HSE06 on r²SCAN geometries predicts that an O atom (bonded to 1 In, 1 Ga and 1 Zn; 2.89 Å from the defect) at interstitial H (charge -1; as a hydroxyl; nearest metals Ga at 2.4 Å, Ga at 2.5 Å, Zn at 2.5 Å, Zn at 2.7 Å and In at 2.9 Å) in amorphous InGaZnO₄ with a low mass density of 5.53 g cm⁻³ (remark: such values missed their lab check; a learned potential made the glass; metals trap two of the electrons, and in HSE06 such forms are almost never as stable as charge +1; includes a lasting rearrangement of the glass) has a ¹⁷O C_Q of 4.24 MHz.